Simulation summary

Within r2SCAN+U+rVV10, BiCuNi2O6 in P-1 is found to have a net magnetic moment of 0.10 μB/atom.
Mo3CrC3 in #194 was studied in r²SCAN, where its net magnetic moment equals 0.22 μB/atom.
Within r²SCAN, MoAl4C3 in #194 (remark: the magnetic order is undecided) is found to have a net magnetic moment of 0.08 μB/atom.
Y5C3As in #55 was studied in r²SCAN, where its net magnetic moment equals 0.00 μB/atom.
YMn2Co in #216 was studied in r²SCAN, where its net magnetic moment equals 0.43 μB/atom.
Within r2SCAN+rVV10, Mg3SnP2Se2 in #47 is found to have a net magnetic moment of 0.00 μB/atom.
Within r²SCAN, AuIn3As2Te2 in #111 is found to have a net magnetic moment of 0.00 μB/atom.
Within r2SCAN0, Li2BeCl4 in Pmn21 is found to have a net magnetic moment of 0.00 μB/atom.
MgSn2Sb2 in C2 was studied in r²SCAN, where its net magnetic moment equals 0.00 μB/atom.
HfW4O12 in I4/mmm was studied in r2SCAN+U, where its net magnetic moment equals 0.00 μB/atom.
Within r²SCAN, Cr2GaGe in #63 is found to have a net magnetic moment of 0.00 μB/atom.
Co3Tl4In3 in #229 was studied in r²SCAN, where its net magnetic moment equals 0.00 μB/atom.
Within r²SCAN, CsAgBr2 in Cmcm is found to have a net magnetic moment of 0.00 μB/atom.
Within r2SCAN+rVV10, Ag2Nb2S5 in Cmcm is found to have a net magnetic moment of 0.00 μB/atom.
Within r²SCAN, La3InO6 in Cmc21 is found to have a net magnetic moment of 0.00 μB/atom.
Within r²SCAN, BaCa2O3 in P2/m is found to have a net magnetic moment of 0.00 μB/atom.
TaPtGa in F-43m was studied in r²SCAN, where its net magnetic moment equals 0.00 μB/atom.
Within r²SCAN, Sc3Ge2 in Cmme is found to have a net magnetic moment of 0.00 μB/atom.
Within r2SCAN+rVV10, PtSi2P4 in P21/c is found to have a net magnetic moment of 0.00 μB/atom.
Within r2SCAN+rVV10, LiMg2BiTe in R3m is found to have a net magnetic moment of 0.00 μB/atom.
Within r2SCAN+U, PdTiO2 in #11 (remark: the magnetic order is undecided) is found to have a net magnetic moment of 0.06 μB/atom.
Within r²SCAN, AlB2-type scandium diboride is found to have a net magnetic moment of 0.00 μB/atom.
CoNi5Si3 in #38 was studied in r²SCAN, where its net magnetic moment equals 0.09 μB/atom.
Within r²SCAN, Zr2CuSi in #62 is found to have a net magnetic moment of 0.00 μB/atom.